Task: estimate the r²SCAN+rVV10 result for the (1 1 1) surface of orthorhombic lead monoselenide (PbSe) (Cmcm, no. 63) (outermost layer PbSe, subsurface PbSe).
Answer: direction-averaged surface stress (tensile positive) 0.1 N/m

Task: estimate the hybrid DFT (HSE06) result for an orthorhombic RbLaF$_{4}$(0 0 1) slab (Pnma, no. 62) (outermost layer Rb, subsurface F, from the bulk band edges).
Answer: electron affinity -1.25 eV

Task: estimate the r²SCAN with HSE06 band edges result for a Si atom occupying a P lattice site in tetragonal cadmium diphosphide (Wyckoff site 8b, x = 0.19, y = 0.71, z = 0.43).
Answer: 0–0 transition energy for electron capture starting from charge state 0 1.41 eV, lattice relaxation energy for electron capture by the 0 charge state 0.16 eV, avg. phonon energy (e⁻ capture at q = 0) 31 meV, lower bound on the electron–phonon coupling strength (Huang–Rhys S) for electron capture at defect charge 0 5.2, classical ΔE$_{b}$ for nonradiative electron capture at charge 0 2.44 eV and emission maximum assuming radiative electron capture by a center of charge 0 1.25 eV

Q: What does r²SCAN+rVV10 give for the (10-14) surface of MgCdTeSe (R3m) (ending in Mg over Se, from the bulk band edges)?
A: The valence band maximum below the vacuum level is 5.27 eV.